First-principles data

optB88-vdW//rev-vdW-DF2 predicts that the elementary step CH$_3$OH* + * → CH$_3$* + OH* on Ru(0001) (remark: the same calculation in rev-vdW-DF2 missed its lab check) has an E$_a$ from the adsorbed reactant of 1.67 eV and a TS energy vs. gas-phase reactant of 0.88 eV.